compound, case, functional, remark, result
amorphous SiO2 surface model (OH coverage = 4.1 nm⁻²), "band of the O-H stretch of hydrogen-bonded OH bonded to Si (the 2nd highest in wavenumber of 3 such; one mode per cell) at the reacting site before the step O-H* + HfCl4 → O-HfCl3* + HCl, 1.5 nm² surface cell", PBEsol, "not checked against measurements; one small patch, and a learned potential made the glass", "infrared intensity (per cell, field normal to the surface) 1.9 km/mol"
Si(001)-2×1 surface without adsorbates, "band of the Ge-H stretch of GeH bonded to three Si (one mode per cell) at the reacting site after the step PH3(g) → PH2* + H* (at the two atoms of one dimer (bare Si and bare Ge)), 2.4 nm² surface cell", PBEsol, "not checked against measurements; the product may have lower forms; rough, from few k-points", "infrared intensity (per cell, summed over both in-plane directions) 48 km/mol"
β-Si3N4(0001) with 6.0 NH2 and 6.0 NH per nm², "band of the Si-N stretch of NH2 bonded to Si (mixed with the motion of the slab's own bonds; one mode per cell) at the reacting site after the step N-H* + SiMe2(NMe2)2 → N-SiMe(NMe2)2* + CH4, 1.5 nm² cell", PBEsol, not checked against measurements; the product may have lower forms, "infrared intensity (per cell, field normal to the surface) 7.0 km/mol"